DFT results

[DFT-r2SCAN] Cs2SrZn2Se3S (Cm) (remark: without LO-TO splitting): maximum zone-center phonon frequency (no LO-TO splitting) = 251 cm⁻¹
[DFT-PBEsol] HgZnSn2Sb4 (I-4), pressure: 4.5 GPa (remark: without LO-TO splitting): maximum zone-center phonon frequency (no LO-TO splitting) = 220 cm⁻¹